Within r2SCAN+rVV10, the etch step (*Sb)2(*SbCl)GaCl → the surface without it + GaCl(g) (GaCl leaving; once the site has reacted with 1 Cl2) on bare GaSb(110) (1.58 nm² cell) (remark: it's only for a move to another site; the saddle may be that of another motion) is found to have a Ga–Sb separation at the saddle point (shortest of 3 bonds broken in the reaction) of 2.95 angstrom, a length of the longest of 3 scissile Ga-Sb bonds in the transition-state geometry of 5.16 angstrom and a lower bound on the magnitude of the transition-state imaginary frequency of 95 cm^-1.